ordered Ba0.25Sr0.75Se0.75Te0.25 (Pmmm, no. 47) was studied in MACE-MPA-0 (machine-learned potential), where its VRH shear modulus G equals 23.66 GPa, its VRH-averaged elastic modulus E equals 58.59 GPa, its highest Γ-point phonon frequency of the simulation cell equals 145.3 cm^-1, its E_mix (ref. Ba4Se3Te and Sr4Se3Te, both Pmmm) equals 5.301 meV/atom, its Poisson's ratio (Voigt–Reuss–Hill average) equals 0.238 and its longitudinal wave speed cL in a polycrystal equals 3.867 km/s.
Within GGA-PBEsol, TlHg2CsTe2Se2 (C2, no. 5) is found to have a VRH shear modulus G of 6.11 GPa, a VRH-averaged elastic modulus E of 15.91 GPa, a highest Γ-point phonon frequency of the simulation cell of 232.7 cm^-1, a median photon energy hν for optical transitions of 3.275 eV, an E_mix (ref. CsHg2TlTe4 and CsHg2TlSe4, both I222) of 7.105 meV/atom and a Poisson's ratio (Voigt–Reuss–Hill average) of 0.301.
Within PET-MAD-S 1.6 (machine-learned potential), Zr2Si (P-62m, no. 189) is found to have a VRH shear modulus G of 58.44 GPa, a VRH-averaged elastic modulus E of 149.4 GPa, an elastic constant C11 of 190.1 GPa, an elastic constant C12 of 71.95 GPa, an elastic constant C13 of 85.90 GPa and an elastic constant C33 of 147.8 GPa.
Sn6CuAu3Ni2 (P-31m, no. 162) was studied in SevenNet-0 (machine-learned potential), where its VRH shear modulus G equals 20.09 GPa, its VRH-averaged elastic modulus E equals 56.03 GPa, its elastic constant C11 equals 110.7 GPa, its elastic constant C12 equals 78.39 GPa, its elastic constant C13 equals 74.05 GPa and its elastic constant C33 equals 124.6 GPa.
Within EAM (force field), CuPd2Zr (Pmmn, no. 59) is found to have a VRH shear modulus G of 21.47 GPa, a VRH-averaged elastic modulus E of 61.59 GPa, a Poisson's ratio (Voigt–Reuss–Hill average) of 0.435, a longitudinal wave speed cL in a polycrystal of 4.423 km/s, a vt (polycrystal) of 1.504 km/s and a θD^el of 201.8 K.
Within MACE-MPA-0 (machine-learned potential), ordered Sc2Te2.75Se0.25 (C2, no. 5) is found to have a VRH shear modulus G of 23.31 GPa, a VRH-averaged elastic modulus E of 55.67 GPa, a highest Γ-point phonon frequency of the simulation cell of 235.9 cm^-1, an E_mix (ref. Sc2Te3 and Sc2Se3, both Fddd) of 4.239 meV/atom, a Poisson's ratio (Voigt–Reuss–Hill average) of 0.194 and a longitudinal wave speed cL in a polycrystal of 3.482 km/s.
LaCdMg3Sr3 (I4mm, no. 107) was studied in PET-MAD-S 1.6 (machine-learned potential), where its VRH shear modulus G equals 13.71 GPa, its VRH-averaged elastic modulus E equals 34.50 GPa, its highest Γ-point phonon frequency of the simulation cell equals 183.7 cm^-1, its E_mix (ref. Sr3Mg4La and Sr3Cd4La, both P4/mmm) equals 4.916 meV/atom, its Poisson's ratio (Voigt–Reuss–Hill average) equals 0.258 and its longitudinal wave speed cL in a polycrystal equals 3.449 km/s.
Within PET-OMat-S (machine-learned potential), FeMn3Hf2 (P63/mmc, no. 194) is found to have a VRH shear modulus G of 54.26 GPa, a VRH-averaged elastic modulus E of 146.3 GPa, an elastic constant C11 of 217.0 GPa, an elastic constant C12 of 127.8 GPa, an elastic constant C13 of 123.9 GPa and an elastic constant C33 of 260.5 GPa.
CrTi2Hf2N4 (Cm, no. 8) was studied in SevenNet-l3i5 (machine-learned potential), where its VRH shear modulus G equals 99.18 GPa, its VRH-averaged elastic modulus E equals 255.0 GPa, its highest Γ-point phonon frequency of the simulation cell equals 600.3 cm^-1, its E_mix (ref. Ti4CrN4 and Hf4CrN4, both I4/m) equals 22.92 meV/atom, its Poisson's ratio (Voigt–Reuss–Hill average) equals 0.286 and its longitudinal wave speed cL in a polycrystal equals 6.027 km/s.
FeAgCs2Cl6 double perovskite was studied in MACE-MPA-0 (machine-learned potential) (remark: not the ground state), where its VRH shear modulus G equals 9.36 GPa, its VRH-averaged elastic modulus E equals 24.85 GPa, its elastic constant C11 equals 34.17 GPa, its elastic constant C12 equals 18.89 GPa, its elastic constant C44 equals 10.72 GPa and its Poisson's ratio (Voigt–Reuss–Hill average) equals 0.327.
Within MACE-MPA-0 (machine-learned potential), Al2Ag2La (I4/mmm, no. 139) is found to have a VRH shear modulus G of 25.87 GPa, a VRH-averaged elastic modulus E of 69.09 GPa, an elastic constant C11 of 111.5 GPa, an elastic constant C12 of 41.24 GPa, an elastic constant C13 of 61.37 GPa and an elastic constant C33 of 80.52 GPa.
Within PET-OMat-S+D3(BJ) (machine-learned potential), ordered AlP0.125As0.375Sb0.5 (R3m, no. 160) is found to have a VRH shear modulus G of 32.83 GPa, a VRH-averaged elastic modulus E of 83.87 GPa, an elastic constant C11 of 110.1 GPa, an elastic constant C12 of 39.34 GPa, an elastic constant C13 of 35.55 GPa and an elastic constant C33 of 124.7 GPa.